Simulation summary

DFT-PBEsol run on orthorhombic Hf2Ga2Al (100) surface in Fdd2, no. 43, 9.3 Å film finished: γ_surf = 1.86 J/m2
DFT (LDA) run on orthorhombic YCu3Ga2 in Cmmm, no. 65, neutral gallium-site vacancy (V_Ga), 36-atom cell, from the pure elements (remark: doubtful: it includes the strain energy of another functional's geometry) finished: defect formation energy = 2.02 eV
r2SCAN+SOC run on orthorhombic Nb2Pt3 (001) surface in Immm, no. 71, 7.1 Å film finished: WF = 5.40 eV
SevenNet-0+D3(BJ) (machine-learned potential) run on rhombohedral Ca2ZrPbO6 in R3, no. 146, selenium-for-oxygen substitution (Se_O) (site 1 of 2), 1 in 24 finished: energy of substitution = 4.11 eV
DFT-PBEsol run on rhombohedral Zr2W2C3 (11-20) surface in R-3m, no. 166, 6.3 Å film finished: WF = 3.53 eV
PET-OMat-S (machine-learned potential) run on rhombohedral PtAgCu2 in R-3m, no. 166 finished: G_VRH = 48.26 GPa, Hill Young's modulus EH = 130.5 GPa, C11 = 239.5 GPa, C12 = 114.2 GPa, C13 = 101.4 GPa, C33 = 217.1 GPa
hybrid DFT (HSE06) run on rhombohedral ScGaO3 in R-3, no. 148 finished: computed energy band gap = 5.96 eV
vdW-DF2 run on Zr2Br5Cl in Amm2, Nb substituting for Zr, 1 in 8 finished: computed energy gap between occupied and unoccupied states = 0.000 eV
DFT (LDA) run on cubic MnTiF6 in Fm-3m, no. 225 finished: maximum local spin moment = 4.755 μB
DFT (r2SCAN) run on SrMgGe in Pnma, (001) surface, 8.5 Å film finished: γ_surf = 0.74 J/m2
DFT-PBEsol run on Mo, (001)-oriented film, about 8 Å thick, with Nb for the outermost Mo finished: WF = 3.91 eV
DFT-PBEsol run on tetragonal Sc2Zn2Sn in P4/mbm, no. 127, neutral antisite scandium on the zinc sublattice (Sc_Zn), 30-atom cell finished: average DOS within approximately ±0.4 eV of the Fermi level = 0.611 states/eV per atom
HISS run on monoclinic RhAgTe4 in P2/m, no. 10, neutral tellurium-site vacancy (V_Te) (4-fold site), 24-atom cell finished: average DOS within approximately ±0.4 eV of the Fermi level = 0.246 states/eV per atom
DFT (LDA) run on orthorhombic Cs2HfBr2Cl3I in Fmm2, no. 42 finished: directional harmonic mean hole mass ⟨1/mh*⟩⁻¹ = 0.808 m_e
DFT (r2SCAN) run on monoclinic ordered In0.5Ga0.5Sb in Pm, no. 6, neutral antimony-site vacancy (V_Sb) (site 1 of 6), 24-atom cell finished: computed energy gap between occupied and unoccupied states = 0.000 eV
rev-vdW-DF2 run on tetragonal Hf2NbAl in P4/mmm, no. 123, neutral antisite niobium on the hafnium sublattice (Nb_Hf), 32-atom cell finished: average DOS within approximately ±0.4 eV of the Fermi level = 0.916 states/eV per atom
HISS run on tetragonal ordered MgS0.5Se0.5 (110) surface in I-42d, no. 122, 6.1 Å film finished: EA = 2.74 eV
MS0 run on rhombohedral PbSnPo2 in R-3m, no. 166 (remark: doubtful: it includes the strain energy of another functional's geometry) finished: ΔHf = -0.16 eV per atom
optB88-vdW run on orthorhombic SrGa2S4 in Cccm, no. 66, arsenic-for-sulfur substitution (As_S) (site 1 of 2), 1 in 32 finished: total spin moment ms of the cell = 1 μB, maximum local spin moment = 0.628 μB
SCAN+rVV10 run on tetragonal TaWAu (100) surface in P4/nmm, no. 129, 6.6 Å film (remark: doubtful: it includes the strain energy of another functional's geometry) finished: γ_surf = 2.91 J/m2
DFT-PBEsol run on Mg3Y3CuZnAl in P-6, neutral Al-on-Mg antisite, 27-atom cell, from the pure elements finished: defect formation energy = -0.62 eV
hybrid DFT (HSE06) run on CdZrF6 in Fm-3m, (001) surface, 4.2 Å film finished: mean nearest-neighbour distance = 2.033 Å, extent of the slab's atomic coordinates along the surface normal = 3.867 Å, shortest interatomic contact = 1.933 Å
hybrid DFT (HSE06) run on Pb2HfRuO6 in I4/m finished: maximum local spin moment = 1.543 μB
hybrid DFT (HSE06) run on Nb2Co2In in P4/mbm, (100) surface, 14.0 Å film finished: WF = 4.08 eV